First-principles data

formula	system	method	remark	result
unsupported 10-cation-layer slab model of the rutile (P42/mnm) TiO2 (001) surface	2×2 cell, with 2 NH3 taken up on each face per 84 Å² cell	one-shot HSE06 on r2SCAN+rVV10 orbitals and geometries	not checked against measurements; sensitive to the arrangement of H; one-shot gaps come out too wide in this compound; the k-mesh can miss a band edge	mean electron affinity χ of the two faces, referenced to the bulk conduction band minimum 2.23 eV
vacuum-separated HfO2 (001) slab containing 6 cation planes and constructed from the tetragonal structure (space group P42/nmc)	indexed on a 3.6 × 3.6 × 5.2 Å cell, with 2 HCl taken up on each face per 25 Å² cell	HSE06 on r2SCAN+rVV10 geometries	not checked against measurements; sensitive to the arrangement of H; the k-mesh can miss a band edge	mean electron affinity χ of the two faces, referenced to the bulk conduction band minimum 3.71 eV
substrate-free (100) film of beta-Ga2O3 (C2/m) made up of 6 cationic layers	indexed on a 12.2 × 3.0 × 5.8 Å cell, 2×1 cell, with 1 H2O taken up on each face per 35 Å² cell	r2SCAN+rVV10	not checked against measurements; sensitive to the arrangement of H; the k-mesh can miss a band edge	mean electron affinity χ of the two faces, referenced to the bulk conduction band minimum 3.60 eV
free-standing (101) slab of polar orthorhombic (Pca21) Hf0.5Zr0.5O2 with 8 cation layers	polar axis c, Hf and Zr in alternate planes, with 1 × (OH⁻ added on the positive face and H⁺ added on the negative face) per 37 Å² cell	r2SCAN+rVV10	not checked against measurements; sensitive to the arrangement of H; the k-mesh can miss a band edge	E_vac − E_CBM(bulk) at the positive polar face 1.78 eV; electron affinity of the P− face measured from the bulk EC 1.63 eV